1. Ni₅Th [P6/mmm]: DFT-r2SCAN ε2 at 3 eV excluding the intraband (Drude) term 13, ε2 at 5 eV excluding the intraband (Drude) term 9.6
2. LuOs2 [P63/mmc]: DFT-r2SCAN Os–Os nearest-neighbor distance 2.53 angstrom, shortest Lu–Os bond length 3.07 angstrom
3. Ag₂Br₆KTl [R3]: r²SCAN+rVV10 ΔE_hull 39 meV/atom, cohesive energy Ec 2.63 eV atom⁻¹, density ρ 5.18 g/cm³, SOC-corrected formation energy -0.772 eV atom⁻¹
4. Mg5Pt [Cmcm]: DFT-r2SCAN L* 93, CIELAB a* 0.00, CIE 1976 b* coordinate 3, CIELAB chroma C* 3
5. Ir₃Si₂ [P3̄m1]: DFT-r2SCAN intraband plasma frequency 6.62 eV, root-mean-square Fermi velocity 11.0 ×10⁵ m/s, ρ·λ 12.8 ×10⁻¹⁶ Ω m², lowest Drude plasma frequency 5.90 eV, ħω_p (max) 6.95 eV, resistivity × MFP along the best axis 11.7 ×10⁻¹⁶ Ω m²
6. Cl₆KOs [C2/c]: r²SCAN+rVV10 shifted to the HSE06 gap refractive index (589 nm, 6° from c) 2.26, refractive index nb at 589 nm 2.38, n (λ = 589 nm, E nearly ⊥ bc) 2.49
7. CsCdPbAs2 [C2/m]: r²SCAN+rVV10 formation energy per atom -0.4 eV atom⁻¹
8. GeS₅Sc₆ [C2/m]: DFT-r2SCAN ε2 at 3 eV excluding the intraband (Drude) term 6.6, ε2 at 5 eV excluding the intraband (Drude) term 5.4
9. Ga₂IrRh [P4/mmm]: DFT-r2SCAN ε2 at 0.5 eV excluding the intraband (Drude) term 25, ε2 at 0.75 eV excluding the intraband (Drude) term 23, ε2 at 1 eV excluding the intraband (Drude) term 23, ε2 at 1.25 eV excluding the intraband (Drude) term 22, ε2 at 1.5 eV excluding the intraband (Drude) term 17, ε2 at 2 eV excluding the intraband (Drude) term 16
10. PdSn₆Sr₂ [P3̄m1]: DFT-r2SCAN reflectance trough wavelength 670 nm, reflectivity at the bottom of the spectral dip 60 %
11. GaPtSm [Pnma]: DFT-r2SCAN C11 143 GPa, C12 83.1 GPa, C13 87.7 GPa, C22 185 GPa, C23 109 GPa, C33 168 GPa
12. Cs₄Cu₃F₁₀ [C2]: DFT-r2SCAN bulk modulus B0 32 GPa